Simulation summary

Compound; Symmetry; System; Method; Result
TaMoS4; Pmma; sheet, 2 layers; r2SCAN; average DOS within approximately ±0.2 eV of the Fermi level 0.409 states/eV per atom
AlTi (0 1 0) surface; Pmma; 17.4 Å thick film; r2SCAN; average DOS within approximately ±0.2 eV of the Fermi level 0.976 states/eV per atom
FeLaO3 (11-20) surface; R-3c; 8.2 Å thick film; PBEsol; "average DOS within approximately ±0.2 eV of the Fermi level 0.452 states/eV per atom; spin polarization near the Fermi level -72.97 %; largest local magnetic moment (spin contribution) 2.880 μ_B"
Ag2Ba (11-20) surface; P6/mmm; 12.0 Å thick film; HSE12; average DOS within approximately ±0.2 eV of the Fermi level 0.287 states/eV per atom